Computed values

HSE06 hybrid DFT predicts that SrIn2P2 (space group P63/mmc) has a calculated smallest direct gap of 0.94 eV.
r2SCAN+U gives CoOF (space group Pmn21) a volumetric mass density of 4.97 g/cm^3 and a decomposition energy ΔE_d (compound minus competing phases) of 89 meV per atom.
DFT (PBEsol) gives Re6MnFe (space group Cmcm) a magnetic moment of 0.00 μB/atom.
r2SCAN meta-GGA gives CuGaTe2 (space group Pna21) a formation energy from the elements of -0.34 eV per atom. When CuGaTe2 (I-42d) is measured, the formation enthalpy is -168.2 kJ/mol.